DFT results

crystal & system & theory & remark & energy of the reaction-path end point relative to the neutral site and HF at infinite separation [eV] \\
\hline
normal Si-Si linkage near the interface of Si-lattice-matched strained Si$_{0.75}$Ge$_{0.25}$(001) with SiO$_2$ & 1.6 Å into the Si0.75Ge0.25 from interface 1, total charge 0, reaction: Si-Si + HF → Si-F + H-Si & RPBE & one path at one site in one model; the products have a lower arrangement; not checked against measurements & 0.73 \\
a regular Ga-O bond near the interface of amorphous HfO2 on amorphous InGa3Zn2O8 & 2.2 Å into the amorphous InGa3Zn2O8 from interface 1, total charge 0, reaction: Ga-O + HF → Ga-F + H-O & r2SCAN+rVV10 & one path at one site in one model; the bonds that change differ from those named; an end point may not be fully relaxed; the path dips below its end; the products have a lower arrangement; not checked against measurements & -0.30 \\